Q: What does TASK give for C interstitial defect in the vicinity of the nitrided SiO$_{2}$/4H-SiC{0001} polar-face interface (2.2 Å into the amorphous SiO2 from interface 2, the C face, (000-1), of 4H-SiC against nitrided SiO2, bonded to 1 O + 1 Si at charge +2, bonded to 1 O + 2 Si at charge -2) (remark: one site in one model; shallow levels aren't counted; includes a wider rearrangement of the stack; its rebonding leaves an atom further out short of a bond; the defect moves or rebonds away from this site)?
A: The equilibrium charge state for E$_{F}$ = E$_{VBM}$ of 4H-SiC is 2 e and the most stable charge state when E$_{F}$ lies at the CBM of 4H-SiC is -2 e.